Relaxed structures from a DFT study of these cases:
- an N vacancy with added H near the interface of h-BN on monolayer WSe2
- an N vacancy near the interface of h-BN on monolayer WSe2

They can include metastable forms and reference structures, such as a clean host or a free molecule. Learned potentials proposed many of the starting structures, and made any amorphous part.

A periodic cell (B84HN83Se32W16), relaxed in r2SCAN+rVV10:
216
Lattice="13.1978 0 0 0 11.4296 0 0 0 16.7688" pbc="T T T"
Se 10.609 0.449 1.57
Se 0.709 0.456 1.575
Se 4.004 0.451 1.572
Se 7.308 0.453 1.567
Se 2.358 3.31 1.572
Se 5.653 3.307 1.56
Se 8.961 3.308 1.561
Se 12.259 3.312 1.568
Se 0.71 6.169 1.571
Se 4.001 6.173 1.563
Se 7.305 6.167 1.555
Se 10.612 6.172 1.562
Se 2.354 9.03 1.573
Se 5.654 9.029 1.563
Se 8.959 9.032 1.562
Se 12.262 9.028 1.571
W 0.709 2.361 3.239
W 4.009 2.357 3.234
W 7.308 2.36 3.227
W 10.61 2.358 3.23
W 2.36 5.216 3.235
W 5.652 5.215 3.218
W 8.96 5.216 3.222
W 12.259 5.216 3.231
W 0.71 8.073 3.238
W 4.008 8.075 3.232
W 7.307 8.077 3.22
W 10.608 8.077 3.229
W 2.358 10.932 3.24
W 5.659 10.931 3.233
W 8.957 10.931 3.234
W 12.259 10.931 3.239
Se 0.708 0.456 4.906
Se 4.01 0.453 4.902
Se 7.308 0.458 4.898
Se 10.604 0.454 4.9
Se 2.362 3.311 4.902
Se 5.659 3.316 4.894
Se 8.959 3.311 4.887
Se 12.253 3.315 4.901
Se 0.707 6.165 4.902
Se 4.012 6.169 4.896
Se 7.298 6.169 4.868
Se 10.609 6.171 4.888
Se 2.359 9.026 4.903
Se 5.662 9.023 4.895
Se 8.953 9.024 4.896
Se 12.255 9.024 4.902
H 9.046 5.407 6.885
B 8.301 5.27 7.808
N 7.925 3.936 8.209
N 7.469 6.372 8.233
B 8.889 2.889 8.33
B 6.525 3.662 8.336
N 5.585 4.753 8.335
B 6.063 6.112 8.341
B 7.971 7.706 8.337
B 2.767 0.413 8.377
B 9.374 0.401 8.402
N 4.184 0.675 8.406
N 10.776 0.725 8.421
B 0.397 1.241 8.384
B 7.022 1.22 8.388
N 1.816 1.503 8.37
N 8.439 1.503 8.379
B 4.652 2.034 8.399
B 11.229 2.119 8.421
N 6.066 2.3 8.403
N 12.652 2.342 8.405
B 2.291 2.861 8.374
N 3.707 3.125 8.376
N 10.29 3.266 8.427
B 13.133 3.695 8.402
N 1.351 3.957 8.384
B 4.179 4.485 8.367
N 12.202 4.802 8.434
B 1.839 5.312 8.398
N 3.246 5.58 8.385
B 12.714 6.144 8.438
N 0.912 6.41 8.423
B 3.719 6.942 8.389
N 5.131 7.209 8.389
N 11.747 7.202 8.442
B 1.371 7.772 8.394
N 9.407 7.901 8.425
N 2.782 8.037 8.382
B 5.615 8.564 8.375
B 12.2 8.577 8.406
N 7.038 8.819 8.374
N 0.417 8.853 8.379
B 9.854 9.319 8.411
B 3.252 9.396 8.371
N 4.67 9.659 8.376
N 11.252 9.659 8.41
B 0.882 10.216 8.37
B 7.5 10.185 8.389
N 8.918 10.441 8.393
N 2.299 10.483 8.36
B 5.138 11.019 8.393
B 11.712 11.044 8.405
N 6.557 11.282 8.395
N 13.128 11.306 8.385
B 10.772 4.678 8.492
B 10.377 6.778 8.495
N 2.776 0.418 11.642
N 9.374 0.418 11.644
B 4.19 0.69 11.639
B 10.788 0.69 11.648
N 0.419 1.234 11.649
N 7.018 1.234 11.634
B 1.833 1.507 11.646
B 8.432 1.507 11.635
N 4.661 2.051 11.634
N 11.26 2.051 11.649
B 6.075 2.323 11.626
N 2.304 2.867 11.644
N 8.903 2.867 11.63
B 3.719 3.139 11.635
B 10.317 3.139 11.643
N 6.547 3.684 11.614
B 1.362 3.956 11.65
B 7.961 3.957 11.615
N 4.19 4.5 11.628
B 5.604 4.772 11.616
N 1.833 5.316 11.647
N 8.433 5.316 11.614
B 3.248 5.588 11.636
B 9.845 5.588 11.636
N 6.076 6.133 11.612
B 7.49 6.404 11.614
N 3.719 6.949 11.634
B 5.133 7.221 11.625
N 1.362 7.766 11.649
N 7.961 7.765 11.627
B 2.776 8.038 11.642
B 9.374 8.037 11.641
N 5.604 8.582 11.631
B 7.018 8.854 11.631
N 3.247 9.399 11.64
N 9.846 9.398 11.648
B 4.662 9.671 11.637
N 0.89 10.215 11.648
N 7.489 10.215 11.639
B 2.305 10.487 11.644
B 8.903 10.487 11.643
N 5.133 11.031 11.638
B 6.547 11.303 11.637
B 12.674 2.323 11.653
N 13.146 3.684 11.655
N 10.789 4.5 11.651
B 12.203 4.772 11.658
N 12.674 6.133 11.658
B 0.891 6.405 11.653
N 10.318 6.949 11.651
B 11.731 7.221 11.658
N 12.203 8.582 11.657
B 0.419 8.854 11.653
B 11.26 9.671 11.653
N 11.731 11.031 11.651
B 13.145 11.303 11.65
B 2.779 0.416 14.901
B 9.377 0.416 14.898
N 4.192 0.688 14.872
N 10.791 0.688 14.877
B 0.421 1.231 14.907
B 7.02 1.231 14.895
N 1.836 1.504 14.913
N 8.434 1.504 14.905
B 4.664 2.048 14.888
B 11.263 2.048 14.896
N 6.078 2.32 14.891
N 12.677 2.32 14.904
B 2.307 2.865 14.909
B 8.905 2.865 14.902
N 3.721 3.136 14.905
N 10.32 3.136 14.908
B 6.549 3.681 14.895
B 13.148 3.681 14.911
N 1.363 3.954 14.905
N 7.962 3.954 14.892
B 4.192 4.497 14.902
B 10.791 4.497 14.909
N 5.606 4.77 14.902
N 12.205 4.77 14.918
B 1.835 5.314 14.89
B 8.434 5.314 14.88
N 3.249 5.585 14.892
N 9.848 5.585 14.893
B 6.078 6.131 14.887
B 12.677 6.131 14.904
N 0.893 6.403 14.878
N 7.492 6.403 14.862
B 3.721 6.946 14.897
B 10.32 6.946 14.901
N 5.135 7.219 14.9
N 11.734 7.219 14.914
B 1.364 7.762 14.897
B 7.963 7.762 14.885
N 2.779 8.034 14.899
N 9.377 8.034 14.897
B 5.606 8.58 14.9
B 12.205 8.58 14.913
N 0.422 8.851 14.915
N 7.021 8.851 14.902
B 3.249 9.396 14.906
B 9.848 9.396 14.907
N 4.663 9.668 14.897
N 11.262 9.668 14.907
B 0.893 10.212 14.915
B 7.491 10.212 14.904
N 2.307 10.485 14.916
N 8.906 10.485 14.912
B 5.134 11.029 14.885
B 11.733 11.029 14.894
N 6.548 11.3 14.891
N 13.147 11.3 14.903

A periodic cell (B84HN83Se32W16), relaxed in r2SCAN+rVV10:
216
Lattice="13.1978 0 0 0 11.4296 0 0 0 16.7688" pbc="T T T"
Se 10.575 2.454 1.548
Se 0.682 2.455 1.553
Se 3.979 2.457 1.566
Se 7.267 2.455 1.558
Se 2.328 5.315 1.562
Se 5.621 5.318 1.565
Se 8.918 5.315 1.554
Se 12.226 5.318 1.552
Se 0.683 8.172 1.56
Se 3.975 8.171 1.568
Se 7.271 8.172 1.564
Se 10.572 8.17 1.555
Se 2.329 11.03 1.565
Se 5.622 11.028 1.567
Se 8.92 11.025 1.557
Se 12.225 11.021 1.554
W 2.327 1.505 3.228
W 5.627 1.503 3.232
W 8.922 1.502 3.214
W 12.229 1.499 3.21
W 0.676 4.361 3.219
W 3.975 4.362 3.231
W 7.272 4.36 3.223
W 10.574 4.363 3.213
W 2.327 7.217 3.23
W 5.626 7.219 3.233
W 8.925 7.22 3.221
W 12.225 7.222 3.218
W 0.677 10.076 3.226
W 3.975 10.075 3.233
W 7.275 10.076 3.229
W 10.573 10.075 3.222
Se 10.579 2.449 4.86
Se 0.67 2.455 4.886
Se 3.976 2.456 4.896
Se 7.281 2.455 4.892
Se 2.319 5.311 4.894
Se 5.627 5.313 4.896
Se 8.923 5.315 4.88
Se 12.223 5.318 4.877
Se 0.674 8.171 4.891
Se 3.973 8.168 4.899
Se 7.28 8.17 4.895
Se 10.574 8.17 4.889
Se 2.322 11.031 4.895
Se 5.625 11.028 4.898
Se 8.927 11.033 4.889
Se 12.221 11.031 4.886
H 10.394 4.375 6.884
B 10.907 3.787 7.785
N 10.371 2.526 8.224
N 12.242 4.134 8.186
B 11.296 1.434 8.34
N 12.71 1.701 8.332
B 8.964 2.317 8.331
B 13.184 3.062 8.325
B 12.652 5.497 8.312
N 4.217 0.121 8.365
N 10.811 0.08 8.397
B 0.446 0.616 8.365
B 7.054 0.682 8.38
N 1.86 0.906 8.372
N 8.467 0.952 8.374
B 4.71 1.488 8.383
N 6.135 1.788 8.377
B 2.339 2.269 8.395
N 3.754 2.559 8.409
B 6.637 3.161 8.398
N 1.394 3.351 8.393
N 8.088 3.478 8.412
B 4.223 3.921 8.398
N 5.646 4.208 8.4
B 1.845 4.718 8.374
N 3.265 5 8.379
B 6.097 5.568 8.396
N 0.877 5.793 8.364
N 7.51 5.859 8.432
B 3.726 6.364 8.366
N 11.627 6.528 8.41
N 5.141 6.649 8.37
B 1.351 7.152 8.382
B 7.936 7.227 8.433
N 2.77 7.442 8.363
N 9.352 7.447 8.435
B 12.151 7.918 8.412
B 5.599 8.015 8.383
N 0.384 8.217 8.405
N 7.007 8.304 8.417
B 3.247 8.806 8.363
B 9.843 8.805 8.409
N 11.255 9.047 8.412
N 4.662 9.099 8.365
B 0.882 9.586 8.388
B 7.496 9.658 8.398
N 2.303 9.884 8.369
N 8.912 9.909 8.393
B 11.743 10.411 8.401
B 5.15 10.461 8.37
N 6.565 10.749 8.383
N 13.156 10.684 8.387
B 2.797 11.251 8.367
B 9.394 11.27 8.382
B 8.57 4.887 8.481
B 10.16 6.257 8.481
B 4.2 0.113 11.636
B 10.799 0.113 11.625
N 0.429 0.657 11.621
N 7.028 0.657 11.637
B 1.843 0.929 11.627
B 8.443 0.93 11.63
N 4.672 1.473 11.637
N 11.27 1.474 11.608
B 6.086 1.746 11.637
B 12.684 1.746 11.61
N 2.315 2.29 11.627
N 8.914 2.29 11.621
B 3.729 2.562 11.635
B 10.328 2.563 11.608
N 6.557 3.107 11.639
N 13.155 3.106 11.606
B 1.372 3.378 11.619
B 7.971 3.378 11.634
N 4.2 3.923 11.639
N 10.799 3.923 11.606
B 5.614 4.195 11.644
B 12.212 4.195 11.607
N 1.843 4.739 11.627
N 8.442 4.74 11.642
B 3.257 5.011 11.636
B 9.857 5.011 11.628
N 6.085 5.556 11.649
N 12.684 5.555 11.62
B 0.9 5.827 11.626
N 3.729 6.372 11.639
N 10.327 6.372 11.643
B 5.143 6.644 11.645
B 11.742 6.644 11.634
N 1.372 7.188 11.633
B 2.786 7.46 11.636
N 5.614 8.005 11.645
N 12.213 8.004 11.639
B 0.429 8.277 11.635
B 7.028 8.277 11.649
N 3.257 8.821 11.637
N 9.856 8.821 11.649
B 4.671 9.093 11.64
B 11.27 9.093 11.643
N 0.901 9.637 11.634
N 7.5 9.638 11.645
B 2.315 9.909 11.634
B 8.914 9.91 11.644
N 5.143 10.454 11.639
N 11.742 10.454 11.634
B 6.557 10.726 11.641
B 13.156 10.726 11.63
N 2.786 11.27 11.633
N 9.385 11.271 11.634
B 7.499 5.828 11.65
N 7.971 7.189 11.652
B 9.385 7.461 11.651
N 4.203 0.11 14.904
N 10.802 0.11 14.896
B 0.432 0.654 14.894
B 7.031 0.654 14.903
N 1.846 0.927 14.898
N 8.445 0.927 14.901
B 4.674 1.471 14.892
B 11.273 1.471 14.88
N 6.088 1.743 14.906
N 12.687 1.743 14.893
B 2.318 2.288 14.883
B 8.917 2.288 14.882
N 3.731 2.559 14.866
N 10.33 2.559 14.855
B 6.56 3.104 14.9
B 13.159 3.104 14.888
N 1.375 3.377 14.887
N 7.974 3.377 14.894
B 4.203 3.919 14.883
B 10.802 3.919 14.872
N 5.617 4.191 14.896
N 12.216 4.191 14.882
B 1.847 4.737 14.892
B 8.446 4.737 14.896
N 3.261 5.008 14.89
N 9.86 5.008 14.886
B 6.088 5.553 14.905
B 12.687 5.552 14.894
N 0.903 5.825 14.898
N 7.502 5.825 14.906
B 3.732 6.369 14.905
B 10.331 6.369 14.9
N 5.146 6.642 14.909
N 11.745 6.642 14.899
B 1.374 7.186 14.89
B 7.973 7.186 14.895
N 2.788 7.457 14.907
N 9.387 7.457 14.907
B 5.617 8.003 14.893
B 12.216 8.003 14.885
N 0.432 8.274 14.865
N 7.031 8.274 14.872
B 3.26 8.818 14.902
B 9.86 8.818 14.899
N 4.675 9.091 14.9
N 11.274 9.091 14.893
B 0.904 9.634 14.879
B 7.503 9.634 14.885
N 2.318 9.906 14.893
N 8.917 9.906 14.894
B 5.146 10.452 14.901
B 11.745 10.452 14.891
N 6.561 10.723 14.895
N 13.16 10.723 14.885
B 2.789 11.267 14.9
B 9.388 11.267 14.897

A periodic cell (B84HN83Se32W16, charge -3, net moment 1 μB), relaxed in r2SCAN+rVV10:
216
Lattice="13.1978 0 0 0 11.4296 0 0 0 16.7688" pbc="T T T"
Se 9.766 4.165 1.337
Se 3.177 4.186 1.53
Se 6.464 9.886 1.534
Se 13.081 9.875 1.509
Se 1.507 1.315 1.586
Se 4.797 1.305 1.578
Se 8.087 1.357 1.611
Se 11.429 1.358 1.614
Se 6.478 4.136 1.604
Se 13.053 4.139 1.595
Se 1.507 7.018 1.567
Se 4.819 7.023 1.577
Se 8.149 7.028 1.601
Se 11.368 7.033 1.595
Se 3.165 9.871 1.585
Se 9.761 9.921 1.56
W 6.41 0.313 3.24
W 13.089 0.278 3.235
W 3.156 0.356 3.241
W 9.757 0.37 3.234
W 1.587 3.234 3.239
W 4.747 3.203 3.241
W 8.301 3.343 3.235
W 11.232 3.351 3.233
W 9.755 5.843 3.227
W 3.159 6.052 3.235
W 6.462 6.069 3.231
W 13.062 6.069 3.219
W 1.482 8.928 3.232
W 4.849 8.939 3.237
W 8.102 8.999 3.229
W 11.442 9.017 3.219
Se 8.147 7.029 4.85
Se 11.376 7.041 4.822
Se 1.501 1.313 4.892
Se 4.799 1.304 4.905
Se 8.091 1.356 4.864
Se 11.429 1.357 4.857
Se 6.481 4.141 4.871
Se 3.175 4.19 4.949
Se 13.049 4.151 4.869
Se 1.496 7.015 4.891
Se 4.821 7.02 4.893
Se 3.161 9.866 4.89
Se 6.471 9.88 4.938
Se 9.766 9.912 4.896
Se 13.071 9.867 4.949
Se 9.764 4.163 5.13
H 9.894 6.085 6.923
B 10.149 6.833 7.802
N 11.51 7.007 8.248
N 9.175 7.807 8.217
B 12.401 5.898 8.336
B 7.787 7.483 8.311
B 9.633 9.156 8.34
B 9.143 0.148 8.423
B 2.542 0.169 8.384
N 3.957 0.428 8.375
N 10.553 0.441 8.416
B 0.18 1.003 8.4
B 6.775 0.954 8.4
N 1.595 1.265 8.417
B 4.421 1.793 8.367
B 11.013 1.805 8.422
N 5.841 2.054 8.391
N 12.419 2.092 8.415
B 2.046 2.632 8.385
N 3.475 2.889 8.382
B 6.327 3.412 8.401
B 12.832 3.471 8.4
N 1.08 3.721 8.392
B 3.968 4.245 8.382
N 5.397 4.505 8.41
N 11.831 4.564 8.43
B 1.587 5.069 8.383
N 3.018 5.329 8.397
B 5.933 5.843 8.406
N 7.399 6.085 8.417
N 0.638 6.151 8.389
B 3.522 6.678 8.389
N 4.957 6.932 8.416
B 1.138 7.507 8.378
N 2.565 7.768 8.386
B 5.402 8.3 8.383
B 11.99 8.351 8.35
N 0.207 8.61 8.411
N 6.817 8.564 8.376
B 3.027 9.133 8.372
N 4.446 9.392 8.378
N 11.046 9.438 8.357
B 7.267 9.935 8.376
B 0.669 9.972 8.391
N 2.084 10.233 8.393
N 8.676 10.224 8.417
B 4.901 10.759 8.364
B 11.508 10.794 8.38
N 6.314 11.023 8.386
N 12.921 11.068 8.401
N 8.186 1.217 8.456
B 8.654 2.559 8.463
N 10.051 2.875 8.486
N 7.747 3.666 8.459
B 10.361 4.28 8.488
B 8.376 4.959 8.483
N 2.544 0.156 11.642
N 9.143 0.156 11.644
B 3.958 0.428 11.643
B 10.557 0.428 11.644
N 0.187 0.973 11.644
N 6.786 0.972 11.649
B 1.601 1.245 11.643
N 4.429 1.789 11.646
B 12.442 2.061 11.646
N 2.073 2.606 11.643
B 3.487 2.878 11.645
N 12.914 3.422 11.64
B 1.13 3.694 11.639
N 3.958 4.238 11.644
N 10.557 4.238 11.643
B 5.372 4.51 11.646
B 11.971 4.511 11.633
N 1.601 5.055 11.636
N 8.2 5.054 11.644
B 3.015 5.327 11.64
B 9.615 5.327 11.627
N 5.844 5.871 11.64
N 12.442 5.871 11.619
B 0.658 6.143 11.627
B 7.258 6.143 11.634
N 3.487 6.687 11.638
N 10.085 6.687 11.603
B 4.901 6.959 11.637
B 11.499 6.959 11.607
N 1.13 7.504 11.629
N 7.729 7.503 11.621
B 2.544 7.776 11.635
B 9.144 7.775 11.608
N 5.372 8.32 11.635
N 11.971 8.32 11.61
B 0.187 8.592 11.623
B 6.787 8.592 11.629
N 3.015 9.137 11.638
N 9.615 9.136 11.614
B 4.43 9.408 11.638
B 11.028 9.408 11.617
N 0.659 9.953 11.634
N 7.258 9.953 11.633
B 2.072 10.225 11.638
B 8.672 10.225 11.63
N 4.901 10.769 11.641
N 11.5 10.769 11.634
B 6.315 11.041 11.642
B 12.914 11.042 11.638
B 8.2 1.244 11.652
N 11.028 1.789 11.651
B 5.843 2.061 11.65
N 8.671 2.605 11.655
B 10.086 2.878 11.652
N 6.315 3.421 11.652
B 7.729 3.694 11.653
N 9.618 5.324 14.837
N 11.504 6.956 14.836
B 2.547 0.152 14.893
B 9.146 0.152 14.886
N 3.961 0.424 14.9
N 10.56 0.423 14.886
B 0.191 0.97 14.888
B 6.791 0.97 14.894
N 1.605 1.241 14.861
N 8.204 1.241 14.854
B 4.434 1.785 14.915
B 11.032 1.785 14.891
N 5.848 2.058 14.901
N 12.447 2.058 14.885
B 2.076 2.601 14.897
B 8.676 2.601 14.874
N 3.491 2.873 14.901
N 10.09 2.872 14.853
B 6.32 3.419 14.906
B 12.917 3.419 14.898
N 1.135 3.69 14.895
N 7.734 3.69 14.878
B 3.962 4.235 14.907
B 10.559 4.234 14.868
N 5.375 4.507 14.888
N 11.974 4.507 14.865
B 1.605 5.051 14.904
B 8.205 5.051 14.879
N 3.019 5.324 14.888
B 5.847 5.867 14.886
B 12.445 5.867 14.872
N 0.661 6.138 14.883
N 7.261 6.138 14.879
B 3.491 6.684 14.888
B 10.09 6.683 14.859
N 4.905 6.956 14.857
B 1.133 7.499 14.899
B 7.733 7.499 14.897
N 2.548 7.773 14.891
N 9.147 7.773 14.875
B 5.377 8.315 14.893
B 11.975 8.315 14.881
N 0.191 8.587 14.882
N 6.79 8.587 14.89
B 3.019 9.133 14.907
B 9.618 9.133 14.897
N 4.434 9.404 14.9
N 11.033 9.404 14.889
B 0.661 9.949 14.899
B 7.261 9.949 14.903
N 2.075 10.221 14.889
N 8.674 10.221 14.884
B 4.905 10.765 14.912
B 11.503 10.765 14.901
N 6.318 11.039 14.893
N 12.917 11.039 14.884

A periodic cell (B84HN83Se32W16, charge -2), relaxed in r2SCAN+rVV10:
216
Lattice="13.1978 0 0 0 11.4296 0 0 0 16.7688" pbc="T T T"
Se 13.049 10.032 1.362
Se 9.699 4.297 1.541
Se 8.053 1.448 1.573
Se 1.403 1.464 1.615
Se 4.736 1.46 1.58
Se 11.372 1.455 1.59
Se 3.1 4.327 1.563
Se 6.392 4.306 1.578
Se 12.997 4.346 1.557
Se 1.446 7.203 1.583
Se 4.74 7.18 1.567
Se 8.025 7.163 1.566
Se 11.319 7.233 1.603
Se 3.089 10.029 1.596
Se 6.395 10.045 1.552
Se 9.713 10.004 1.59
W 12.976 0.301 3.234
W 3.094 0.515 3.242
W 6.396 0.503 3.24
W 9.699 0.5 3.234
W 1.444 3.432 3.24
W 4.735 3.365 3.242
W 8.064 3.358 3.232
W 11.359 3.413 3.23
W 3.112 6.221 3.238
W 6.382 6.22 3.233
W 9.639 6.172 3.225
W 12.994 6.231 3.223
W 4.782 9.076 3.239
W 7.993 9.055 3.231
W 1.331 9.151 3.234
W 11.542 9.234 3.22
Se 11.323 7.245 4.817
Se 1.397 1.462 4.864
Se 4.738 1.459 4.904
Se 8.059 1.451 4.9
Se 11.371 1.458 4.878
Se 3.099 4.33 4.92
Se 6.399 4.309 4.897
Se 9.699 4.295 4.913
Se 12.988 4.356 4.909
Se 1.435 7.201 4.882
Se 4.743 7.178 4.908
Se 8.029 7.162 4.891
Se 3.085 10.024 4.883
Se 6.402 10.041 4.923
Se 9.717 10 4.87
Se 13.036 10.025 5.099
H 9.915 6.034 6.893
B 10.171 6.783 7.778
N 11.531 6.957 8.224
N 9.196 7.757 8.193
B 12.423 5.85 8.332
B 7.808 7.436 8.308
B 9.655 9.106 8.335
B 2.562 0.119 8.393
B 9.165 0.099 8.423
N 3.978 0.38 8.373
N 10.574 0.393 8.417
B 6.795 0.906 8.403
B 0.2 0.953 8.421
N 1.615 1.216 8.419
N 8.208 1.169 8.446
B 4.441 1.744 8.367
B 11.034 1.757 8.418
N 5.862 2.006 8.389
N 12.44 2.043 8.421
B 8.674 2.512 8.445
B 2.066 2.582 8.383
N 3.495 2.841 8.376
B 6.346 3.364 8.402
B 12.854 3.422 8.404
N 7.768 3.62 8.443
N 1.1 3.672 8.386
B 3.987 4.196 8.388
N 5.418 4.457 8.412
N 11.851 4.515 8.428
B 1.607 5.02 8.387
N 3.038 5.281 8.403
B 5.952 5.796 8.413
N 7.419 6.038 8.418
N 0.658 6.102 8.387
B 3.541 6.63 8.397
N 4.977 6.883 8.415
B 1.158 7.459 8.388
N 2.585 7.72 8.394
B 5.421 8.253 8.384
B 12.01 8.301 8.351
N 6.837 8.516 8.37
N 0.226 8.56 8.428
B 3.047 9.085 8.384
N 4.466 9.344 8.377
N 11.066 9.389 8.36
B 0.689 9.923 8.421
B 7.288 9.887 8.381
N 2.104 10.184 8.411
N 8.698 10.174 8.419
B 4.921 10.711 8.37
B 11.529 10.744 8.401
N 6.335 10.975 8.393
N 12.941 11.019 8.444
N 10.072 2.831 8.455
B 10.385 4.233 8.491
B 8.393 4.913 8.486
N 2.564 0.113 11.641
N 9.163 0.112 11.644
B 3.978 0.385 11.644
B 10.577 0.384 11.645
N 0.207 0.93 11.644
B 1.621 1.202 11.644
N 4.449 1.746 11.648
B 12.462 2.018 11.649
N 2.093 2.562 11.645
B 3.506 2.834 11.647
N 12.934 3.379 11.645
B 1.15 3.651 11.643
N 3.978 4.195 11.647
B 11.991 4.468 11.639
N 1.621 5.011 11.639
B 3.035 5.284 11.642
B 9.634 5.284 11.635
N 5.864 5.827 11.645
N 12.462 5.828 11.624
B 0.678 6.1 11.63
B 7.278 6.1 11.64
N 3.507 6.644 11.64
N 10.105 6.643 11.611
B 4.921 6.916 11.641
B 11.519 6.916 11.611
N 1.15 7.46 11.629
N 7.749 7.46 11.626
B 2.564 7.733 11.636
B 9.164 7.732 11.613
N 5.392 8.277 11.637
N 11.991 8.277 11.611
B 0.207 8.549 11.623
B 6.806 8.548 11.632
N 3.035 9.093 11.637
N 9.634 9.093 11.615
B 4.449 9.365 11.639
B 11.048 9.365 11.617
N 0.678 9.91 11.633
N 7.277 9.909 11.634
B 2.092 10.182 11.638
B 8.692 10.181 11.631
N 4.92 10.726 11.641
N 11.519 10.726 11.632
B 6.335 10.998 11.643
B 12.934 10.998 11.637
N 6.806 0.929 11.65
B 8.22 1.201 11.654
N 11.048 1.745 11.654
B 5.863 2.017 11.653
N 8.691 2.562 11.66
B 10.106 2.834 11.658
N 6.335 3.378 11.657
B 7.749 3.65 11.659
N 10.577 4.194 11.651
B 5.392 4.467 11.651
N 8.22 5.011 11.652
N 11.521 6.913 14.849
N 12.934 10.998 14.833
B 2.564 0.11 14.884
B 9.164 0.11 14.884
N 3.978 0.382 14.902
N 10.578 0.382 14.883
B 0.208 0.927 14.866
B 6.808 0.927 14.893
N 1.623 1.199 14.86
N 8.222 1.199 14.868
B 4.45 1.743 14.917
B 11.05 1.743 14.902
N 5.865 2.016 14.906
N 12.464 2.016 14.887
B 2.093 2.558 14.903
B 8.693 2.559 14.902
N 3.508 2.832 14.91
N 10.107 2.832 14.9
B 6.336 3.377 14.915
B 12.934 3.376 14.905
N 1.151 3.648 14.908
N 7.75 3.648 14.912
B 3.978 4.193 14.907
B 10.577 4.193 14.9
N 5.392 4.465 14.895
N 11.991 4.465 14.887
B 1.622 5.009 14.906
B 8.222 5.009 14.909
N 3.036 5.282 14.888
N 9.635 5.282 14.886
B 5.864 5.825 14.893
B 12.462 5.826 14.882
N 0.679 6.097 14.889
N 7.278 6.097 14.9
B 3.508 6.643 14.884
B 10.108 6.643 14.881
N 4.922 6.914 14.865
B 1.15 7.459 14.887
B 7.751 7.458 14.907
N 2.566 7.731 14.883
N 9.165 7.731 14.889
B 5.393 8.274 14.897
B 11.992 8.274 14.867
N 0.208 8.546 14.857
N 6.807 8.546 14.9
B 3.035 9.092 14.895
B 9.636 9.092 14.892
N 4.451 9.363 14.903
N 11.05 9.363 14.873
B 0.678 9.908 14.862
B 7.279 9.908 14.897
N 2.092 10.18 14.867
N 8.691 10.18 14.879
B 4.922 10.724 14.908
B 11.521 10.724 14.872
N 6.335 10.997 14.887
